Calculated properties

We ran HSE06 on Fe2BaCsBr8 (P1, No. 1) and found that its calculated direct band gap is 1.40 eV.